DFT results

PBEsol gives PtNiCu2 in R3m (+1% biaxial strain in the (10-10) plane) a density of states within about 0.2 eV of the Fermi energy of 0.878 states/eV per atom, an average vF of 3.545 10⁵ m/s, a spin polarization around the Fermi energy of -45.66 %, a max. atomic spin moment ms of 0.379 μ_B, an energy relative to the unstrained structure of 2.542 meV per atom and a mean in-plane stress σ∥ (positive = tensile) of 3.376 GPa.
LDA gives ZrNb3Al2C2 in P3m1 (under an applied pressure of 1.5 GPa) a density of states within about 0.2 eV of the Fermi energy of 0.395 states/eV per atom.
PBE predicts that B2 PdIn has a density of states within about 0.2 eV of the Fermi energy of 0.386 states/eV per atom.
PBE+D3(BJ) gives WNbS2Te2 in P-6m2 a density of states within about 0.2 eV of the Fermi energy of 0.667 states/eV per atom.
PBE predicts that Zr2V2WMo in C2/m has a density of states within about 0.2 eV of the Fermi energy of 1.152 states/eV per atom, a G_VRH of 49.13 GPa and an isotropic Young's modulus in the Voigt–Reuss–Hill (VRH) scheme of 134.7 GPa.
PBEsol predicts that AuIn2Sn2Sb in R3m has a density of states within about 0.2 eV of the Fermi energy of 0.415 states/eV per atom.
r2SCAN gives VAl in P-6m2 (under biaxial strain of +1.5% in the (0001) plane) a density of states within about 0.2 eV of the Fermi energy of 0.584 states/eV per atom and an average vF of 3.932 10⁵ m/s.
PBE+U gives Co2OTe in P21/m a density of states within about 0.2 eV of the Fermi energy of 0.386 states/eV per atom and a max. atomic spin moment ms of 2.280 μ_B.